Simulation summary

TS2 (Sc(OH)₂(H₂O)-NHSc(OH)₂(H₂O) + H₃PO₄, Sc–N cleavage, ScN cluster model, aq.), 3 further explicit waters, etchant at 1 mol/L, a path on which the metal first binds the new group; at this point: Sc-O forms
functional: ωB97M-V/SMD//B3LYP-D4
Sc-N Wiberg bond order (bond to the leaving group): 0.47
intrinsic atomic orbital charge on the central Sc: 1.42 e
intrinsic atomic orbital charge on the leaving N: -1.00 e
Sc-O Wiberg bond order (forming bond): 0.07

monoclinic P21/c ZrO₂ co-doped with Ba (6.25%) and W (6.25%) on the cation sublattice, stress-free, one quasi-random Zr28Ba2W2O64 cell
functional: LDA
remark: not checked against measurements
shortest edge of the pseudocubic cell: 5.130 Å
middle edge of the pseudocubic cell: 5.204 Å
longest edge of the pseudocubic cell: 5.299 Å

the gas-phase dissociative electron attachment e⁻ + POF2 → PF2 + O⁻
functional: r2SCAN-D4//ωB97X-D3(BJ)
remark: not checked against measurements
thermochemical threshold energy at 0 K: 3.83 eV

gas-phase reaction RhF2 → RhF + F
functional: a collision-limit estimate on ωB97M(2)//PBE0-D3(BJ)
remark: not checked against measurements; spin-orbit coupling is treated only roughly; the program warned about an electronic state
log10 of an upper bound on the high-pressure rate constant in s⁻¹ (200 °C): -31.0
log10 of an upper bound on the high-pressure rate constant in s⁻¹ (300 °C): -22.7
log10 of an upper bound on the high-pressure rate constant in s⁻¹ (400 °C): -16.9

GaAs(110) with coadsorbed OH and H, one on each first-layer Ga and As atom, respectively, C atom (in C3H9Si; bonded to 3 H and Si; one of 3 alike) of the adsorbed product of the step O-H* + SiMe3(NMe2) → O-SiMe3* + HNMe2, coverage 0.74 per nm²
functional: r2SCAN ΔSCF on r2SCAN+rVV10 geometries
remark: its lab check passed, but had no case like this; the surface is metastable, as it has a lower form; the product may have lower forms
core-level C 1s binding energy (from the vacuum level of the adsorbate-free surface, calibrated to one measured line): 288.60 eV

unsupported 2-cation-layer Hf₀.₅Zr₀.₅O₂ (001) slab cleaved from the centrosymmetric orthorhombic Pbcn phase, indexed on a 5.0 × 5.7 × 5.2 Å cell, Hf and Zr in alternate planes, bare
functional: one-shot HSE06 on r2SCAN+rVV10 orbitals and geometries
remark: not checked against measurements; the film left that phase as it relaxed, and what it became depends on the search
excess energy per surface area (mean of both faces, relative to the crystal): 1.240 J/m²
energy relative to the bulk monoclinic (P21/c) phase: 1173.2 meV per cation

low-density a-InGaZnO₄ model with ρ = 5.24 g·cm⁻³, In atom (bonded to 6 O; 3.83 Å from the defect) at interstitial H (charge +1; as a hydroxyl; nearest metals Ga at 2.5 Å, Ga at 2.6 Å, Zn at 2.6 Å, In at 2.7 Å and Ga at 2.9 Å)
functional: HSE06 on r2SCAN geometries
remark: such values missed their lab check, which had only other elements; a learned potential made the glass
quadrupole coupling C_Q of ¹¹⁵In: 259 MHz

Si substituting for Ni at the coincidence interface of Pnma NiSi(010) with Ta-terminated WC-type TaN(0001), substituting for Ni 1.0 Å from the interface plane, one antisite atom per 1.42 nm², matched at 5:19 surface cells, rotated by 7.4°, TaN strained by 3.5% and -3%
functional: r²SCAN
remark: not checked against measurements; an idealized interface, with no sites tried inside the TaN
segregation energy from a substitutional site in bulk NiSi (negative if bound): -1.64 eV

the aqueous cleavage of the Si-N bond of Si(OH)3-NHSiH3 (a cluster model of silicon nitride) by F⁻, 3 further explicit waters, etchant at 1 mol/L, associative path
functional: r2SCAN-D4/SMD//B3LYP-D4
remark: this method missed its lab check; ωB97M-V's Si-N barriers are far below those from measured etch rates
Gibbs energy barrier at 25 °C (largest rise from the reactants or any minimum reached first): 48.3 kJ/mol
log10 of the Eyring rate per bond in s⁻¹ (25 °C, 1 mol/L of etchant): 4.3

5-coordinate surface site on α-AlF₃(01-12), reaction Al(HCOO)* + F* + HCOOH(g) → Al(HCOO)2* + HF(g) at a top Al atom (originally bonded to 5 F), 1.92 nm² cell
functional: HSE06-D3(BJ)//r2SCAN+rVV10
remark: not checked against measurements; a state may be metastable
reaction energy of the ligand's uptake: 0.26 eV

LaPdPb (P-62m), r2SCAN structure
functional: HSE06 + Boltzmann transport with a constant mean free path
remark: the same calculation in r2SCAN missed its lab check; so anisotropic that a polycrystal's value can lie far from the mean
ordinary weak-field Hall coefficient at 295 K (negative if electron-like) (field along a): 5.68 ×10⁻¹⁰ m³/C
ordinary weak-field Hall coefficient at 295 K (negative if electron-like) (field along c): -19.9 ×10⁻¹⁰ m³/C
ordinary weak-field Hall coefficient at 295 K (negative if electron-like) (averaged over directions): -2.85 ×10⁻¹⁰ m³/C

pristine Ru(0001), Ru atom (in O3Ru; bonded to 3 O, and to 2 Ru of the surface) of the adsorbed product of the step RuO4 → RuO3* + O*, coverage 0.99 per nm²
functional: PBEsol ΔSCF on r2SCAN+rVV10 geometries
remark: its lab check passed, but had no case like this; the product may have lower forms; less sure for a transition metal in a compound
core-level Ru 3d5/2 binding energy (from the Fermi level, calibrated to one measured line): 281.44 eV
core-level Ru 3d5/2 binding-energy shift (relative to the substrate's own line): 1.44 eV

P at the coincidence interface of Ru(0001) with O-terminated α-quartz SiO2(0001), substituting on the most open Ru site, one solute atom per 0.82 nm², matched at 13:4 surface cells, rotated by 13.9°, SiO2 strained by -0.9% and -0.9%
functional: r²SCAN
remark: not checked against measurements; an idealized interface, with no sites tried inside the SiO2
segregation energy from a substitutional site in bulk Ru (negative if bound): -1.60 eV

P segregant at the N-terminated Rh(111)/WC-type TaN(0001) coincidence interface, substituting on the most compressed Rh site, one solute atom per 1.00 nm², matched at 16:13 surface cells, rotated by 13.9°, TaN strained by 1.5% and 1.5%
functional: r²SCAN
remark: not checked against measurements; an idealized interface, with no sites tried inside the TaN
segregation energy from a substitutional site in bulk Rh (negative if bound): -0.47 eV

BaMg4Ge3 (P4/mmm), r2SCAN structure
functional: r2SCAN + Boltzmann transport with a constant relaxation time
remark: this method missed its lab check on Hall coefficients for a constant mean free path; its Fermi surface is small, so slight doping could change this greatly; the mean Hall coefficient's sign depends on the scattering that is assumed
ordinary weak-field Hall coefficient at 295 K (negative if electron-like) (field along a): -54.7 ×10⁻¹⁰ m³/C
ordinary weak-field Hall coefficient at 295 K (negative if electron-like) (field along c): -86.5 ×10⁻¹⁰ m³/C
ordinary weak-field Hall coefficient at 295 K (negative if electron-like) (averaged over directions): -65.3 ×10⁻¹⁰ m³/C

shorted metal-ferroelectric-metal structure of Pca2_1 Hf₀.₅Zr₀.₅O₂(111) with Ru(0001) as top and bottom electrodes, 6 cation planes thick, ordered alloy, hcp Ru strained to fit the film, abrupt single-domain model, polarization counted from cubic fluorite, with 1/4 O added for each outermost cation at its top interface, polarized away from the top interface
functional: RPBE on r2SCAN+rVV10 geometries
remark: not checked against measurements
shift of the top interface's electron barrier from the stoichiometric interface's: 0.08 eV